First-principles data

compound & system & functional & remark & Arrhenius activation energy of the reaction from the adsorbed state (250 °C) [eV] & log10 of the rate constant of the reaction from the adsorbed state in s⁻¹ (250 °C) & log10 of the reverse rate constant in s⁻¹ (250 °C) & log10 of the reaction probability per collision (250 °C) \\
\hline
methylated a-SiO$_{2}$ (SiOCH model) with 2.8 Si-CH$_{3}$ and 1.4 OH per nm² & reaction O-H* + MoOF4 → O-MoOF3* + HF, supercell area 1.45 nm², p$_{gas}$ = 10 Pa & transition-state theory on ωB97M-V//r2SCAN+rVV10 & r2SCAN+rVV10 missed its lab check on sticking probabilities; one patch of a glass that a learned potential made; the slab may have a lower form & 0.85 & 4.3 & 7.7 & -5.2 \\
amorphous Si$_{3}$N$_{4}$ with 4.3×10¹⁴ cm⁻² NH$_{2}$ and 4.3×10¹⁴ cm⁻² NH & reaction N-H* + Ru(EtCp)(dmpd) → N-Ru(EtCp)* + Hdmpd (Ru(EtCp)(dmpd) = (2,4-dimethylpentadienyl)(ethylcyclopentadienyl)ruthenium) at a full inhibitor layer of acetic acid (bound by AcOH + NH2* → C2H3O2* + NH3; 4.3 per nm²), supercell area 1.16 nm², p$_{gas}$ = 10 Pa & transition-state theory on HSE06-D3(BJ)//r2SCAN+rVV10 & not checked against measurements; from a constrained structure, not a true saddle; its edge-sharing tetrahedra may be unusually reactive; one patch of a glass that a learned potential made; the slab has a lower form; with estimated vibrations & 3.18 & -16.4 & -0.7 & -26.7 \\